Calculated properties

r²SCAN predicts that MgZr5N6 (space group C2/m) has an elastic constant C11 of 461 GPa, an elastic constant C12 of 127 GPa, an elastic constant C13 of 144 GPa, an elastic constant C22 of 463 GPa, an elastic constant C23 of 147 GPa and an elastic constant C33 of 440 GPa.
r²SCAN gives Hf2TaPt9 (space group P4/mmm) a theoretical energy gap including spin-orbit interaction of 0.00 eV.
r²SCAN predicts that SmAg2Si2 (space group I4/mmm) has a Drude plasma frequency of 4.44 eV, a root mean square (RMS) electron velocity on the Fermi surface of 8.47 ×10⁵ m/s, a ρ_0 × λ of 21.7 ×10⁻¹⁶ Ω m², a lowest free-carrier plasma energy of 4.13 eV, a ħω_p (max) of 4.58 eV and a resistivity scaling figure of merit ρλ for the best axis of 21.7 ×10⁻¹⁶ Ω m².
r²SCAN predicts that LaRh5Sb2 (space group Immm) has a worst-axis resistivity scaling figure of merit ρ_0 × λ of 18.5 ×10⁻¹⁶ Ω m².